compound & space group & case & method & calculated bandgap energy [eV] & experimental value \\
\hline
YInSc$_{2}$Ga$_{2}$N$_{6}$ & Cm, monoclinic & lattice parameters set to YInSc$_{2}$Al$_{2}$N$_{6}$ values & RS-DDH & 2.32 & - \\
YCo$_{3}$B$_{2}$ & P6/mmm, hexagonal & external pressure of 20 GPa & HSE06 & 0.00 & YCo3B2 (P6/mmm) at ambient pressure: band gap 0 eV (a metal, no gap) \\
BaPb$_{2}$Br$_{5}$Cl & Cm, monoclinic & - & DD-r²SCANH & 5.19 & - \\
Sc$_{2}$AgSi$_{2}$ & P4/mbm, tetragonal & - & HSE06 & 0.00 & - \\